amorphous In-Ga-Zn-O (In:Ga:Zn = 1:1:4), 12 O atoms (those within 4 Å of the defect) at an O vacancy (charge +2; the missing O was bonded to 1 In and 3 Zn; nearest metals Zn at 2.0 Å, Zn at 2.3 Å, In at 2.4 Å, Zn at 2.6 Å and Zn at 3.3 Å) by r2SCAN (remark: not checked against measurements; a learned potential made the glass; without the cell's charged background, about 0.2 eV higher per unit of positive charge) -> mean initial-state O 1s binding-energy shift (relative to the same atoms without the defect) 0.31 eV